{"compound": "AuIr3La2As4", "space_group": "P-4m2", "system": "197Au Mössbauer effect", "method": "DFT-r2SCAN", "quadrupole splitting (Au) [mm/s]": -0.31, "field gradient Vzz (Au) [×10²¹ V/m²]": -2.94, "field gradient's asymmetry (Au)": 0.00}
{"compound": "AlAuYb", "space_group": "Pnma", "system": "197Au Mössbauer effect", "method": "DFT-r2SCAN", "quadrupole splitting (Au) [mm/s]": 2.24, "field gradient Vzz (Au) [×10²¹ V/m²]": 20.1, "field gradient's asymmetry (Au)": 0.54}